First-principles data

| Crystal | Symmetry | Case | Theory | Remark | Result |
|---|---|---|---|---|---|
| MnNiS4 | #74 | nitrogen incorporated on the sulfur sublattice (NS) (next to 2 Mn and 1 Ni), dopant: N, 12.5% | r2SCAN+rVV10 | not the ground state | density of states within about 0.4 eV of the Fermi level 0.297 states/eV per atom; spin polarisation near the Fermi level 12.34 %; net spin moment of the cell 4.76 μB |
| monoclinic Pt3Si | - | - | HSE12 | - | density of states within about 0.4 eV of the Fermi level 0.169 states/eV per atom |
| Y4SbAsSe2 | #10 | neutral yttrium interstitial (Y_i), 32-atom supercell | MVS | - | density of states within about 0.4 eV of the Fermi level 0.398 states/eV per atom |
| LaNiRuGe2 | #119 | neutral germanium-on-ruthenium antisite defect (GeRu), 25-atom supercell | HSE06 | - | density of states within about 0.4 eV of the Fermi level 0.345 states/eV per atom |
| Pt4AuCu | #123 | neutral copper vacancy (VCu), 24-atom supercell | PBEsol | - | density of states within about 0.4 eV of the Fermi level 1.148 states/eV per atom |
| CaMg6Zn6 | P6/mmm | Cd substituting for Mg (15-fold site), 1 in 18 | r2SCAN | - | density of states within about 0.4 eV of the Fermi level 0.287 states/eV per atom |
| Ni2Ge | P63/mmc | - | r2SCAN+rVV10 | - | density of states within about 0.4 eV of the Fermi level 0.546 states/eV per atom |
| ordered Ag3In0.5Al0.5 | #148 | cadmium incorporated on the indium sublattice (CdIn), substitution level 1/4 | r2SCAN | - | density of states within about 0.4 eV of the Fermi level 0.273 states/eV per atom |
| CaAuAl | #62 | neutral gold interstitial (Au_i), 24-atom supercell | optB88-vdW | - | density of states within about 0.4 eV of the Fermi level 0.448 states/eV per atom |
| ZrCo2Zn | P4/mmm | - | r2SCAN+rVV10 | - | density of states within about 0.4 eV of the Fermi level 0.301 states/eV per atom |
| La2PtCuGe4 | #5 | - | r2SCAN | - | density of states within about 0.4 eV of the Fermi level 0.329 states/eV per atom |
| AgCu15Al4 | P4/mmm | Cd substituting for Al (site 1 of 2), 12.5% Cd | r2SCAN+D4 | - | density of states within about 0.4 eV of the Fermi level 0.278 states/eV per atom |
| Pd8CdAu7Bi2 | Cm | - | HSE06 | - | density of states within about 0.4 eV of the Fermi level 0.295 states/eV per atom |
| Mg2AuGa2 | #12 | aluminum incorporated on the magnesium sublattice (AlMg) (9-fold site), substitution level 1/12 | SOGGA11 | - | density of states within about 0.4 eV of the Fermi level 0.300 states/eV per atom |
| güggenite (MgCu2O3) | - | phosphorus incorporated on the magnesium sublattice (PMg), substitution level 1/8 | r2SCAN | - | density of states within about 0.4 eV of the Fermi level 0.428 states/eV per atom |
| V2W3N5 | #8 | neutral oxygen interstitial (O_i), 30-atom supercell | r2SCAN | - | density of states within about 0.4 eV of the Fermi level 0.443 states/eV per atom |
| Ca6PdSb2 | P-62m | Sn substituting for Sb, 25% Sn | rMS-RPBEl | - | density of states within about 0.4 eV of the Fermi level 0.626 states/eV per atom |
| U2Pt2In | P4/mbm | - | r2SCAN | not the ground state | density of states within about 0.4 eV of the Fermi level 1.212 states/eV per atom; spin polarisation near the Fermi level 48.45 %; largest spin moment on one atom 2.287 μB |
| Fe4Co2Pt5Ni5 | #38 | silver incorporated on the platinum sublattice (AgPt) (next to 2 Co, 4 Fe, 2 Ni and 4 Pt), substitution level 1/10 | vdW-DF2 | - | density of states within about 0.4 eV of the Fermi level 0.958 states/eV per atom; spin polarisation near the Fermi level -53.13 %; net spin moment of the cell 38.5 μB; largest spin moment on one atom 2.859 μB |
| NbSn5 | #51 | neutral tin vacancy (VSn) (8-fold site), 24-atom supercell | PBEsol | - | density of states within about 0.4 eV of the Fermi level 0.534 states/eV per atom |
| 1T-titanium(IV) telluride | #164 | germanium incorporated on the titanium sublattice (GeTi), substitution level 1/9 | LDA | - | density of states within about 0.4 eV of the Fermi level 0.499 states/eV per atom |
| La5Pb3Se | #193 | neutral selenium-on-lead antisite defect (SePb), 36-atom supercell | PBEsol | - | density of states within about 0.4 eV of the Fermi level 0.803 states/eV per atom |
| V7Ir | #139 | neutral iridium-on-vanadium antisite defect (Ir_V) (site 1 of 3), 32-atom supercell | HISS | - | density of states within about 0.4 eV of the Fermi level 0.618 states/eV per atom |
| CaAg2Ga2 | #139 | cadmium incorporated on the gallium sublattice (CdGa), substitution level 1/18 | HSE06 | - | density of states within about 0.4 eV of the Fermi level 0.419 states/eV per atom |